First-principles data

When ZrHSe (P-6m2) is calculated with r2SCAN+rVV10, the net moment is 0.00 μB per atom.
When ThAu2Al2 (I4/mmm) is calculated with DFT (PBEsol), the net moment is 0.00 μB per atom.
We ran DFT (r2SCAN) on Al₃BeMg₃Si₂ (No. 189) and found that its net moment is 0.00 μB per atom.
When BaMo6S8 (R-3) is calculated with DFT (r2SCAN), the net moment is 0.13 μB per atom.
We ran DFT (r2SCAN) on CoNi2ZnN (P4/mmm) and found that its net moment is 0.35 μB per atom.
We ran r2SCAN+rVV10 on Na₂O₂ (No. 71) and found that its net moment is 0.00 μB per atom.
When NH₄NO₃ (No. 35) is calculated with optB86b-vdW, the net moment is 0.00 μB per atom.
We ran DFT (PBEsol) on PbTl₂Sr (No. 123) and found that its net moment is 0.00 μB per atom.
We ran DFT (r2SCAN) on GdZrH4 (P4/mmm) and found that its net moment is 1.19 μB per atom.
We ran r2SCAN+rVV10 on BiTlF₄ (No. 11) and found that its net moment is 0.00 μB per atom.
When In₂BaSb₂ (No. 187) is calculated with r2SCAN+rVV10, the net moment is 0.00 μB per atom.
When Ag₃SbSe₄ (No. 31) is calculated with r2SCAN+rVV10, the net moment is 0.00 μB per atom.